gas-phase dissociative ionization e⁻ + Hthd → (CH3)3CC(OH)CHCO⁺ + tBu + 2 e⁻, parent molecule: 2,2,6,6-tetramethyl-3,5-heptanedione (enol) by r²SCAN-D4//ωB97X-D3(BJ) → thermodynamic threshold (T = 0 K) 9.30 eV
gas-phase DEA reaction HONO + e⁻ → N(OH)⁻ + O, parent molecule: nitrous acid by CCSD(T)//ωB97X-D3(BJ) (remark: not checked against measurements) → thermodynamic threshold (T = 0 K) 5.59 eV
gas-phase electron-impact dissociative ionization GaH(NH2) + e⁻ → H⁺ + Ga(NH2) + 2e⁻ by B2GP-PLYP-D3(BJ)//ωB97X-D3(BJ) (remark: not checked against measurements) → thermodynamic threshold (T = 0 K) 14.82 eV
gas-phase dissociative electron attachment e⁻ + TeMe → Te + CH3⁻ by B2GP-PLYP-D3(BJ)//ωB97X-D3(BJ) (remark: not checked against measurements) → thermodynamic threshold (T = 0 K) 2.24 eV